Calculated properties

[r²SCAN on r²SCAN+rVV10 geometries] pristine p(2×2)-reconstructed Si(100) with buckled dimers, Cl atom (bonded to Al, and to Si of the surface) of intact adsorbed AlMe2Cl, coverage = 0.85/nm2 (remark: partly dissociated, with a bond stretched by over 18%; at best metastable, as a reacted form is lower): ground-state Bader charge of Cl = -0.80 e, Cl Bader charge (core-hole state, incl. hole charge) = -0.08 e, core-hole-induced increase in the adsorbate's Bader electron count (overestimates CT) = 0.24